Simulation summary

According to HSEsol, ScGa<sub>3</sub>O<sub>6</sub> (R-3) (remark: doubtful: it includes the strain energy of another functional's geometry) has a ΔE<sub>mix</sub> vs. R-3 Ga<sub>2</sub>O<sub>3</sub> and R-3 Sc<sub>2</sub>O<sub>3</sub> of 23.89 meV atom⁻¹.